TaNbVC2 [R3m], +1.5% uniaxial strain along [0001] by PET-OMAD-S (machine-learned potential) -> strain energy per atom 2.718 meV atom⁻¹, uniaxial stress (+ tensile, − compressive) 4.666 GPa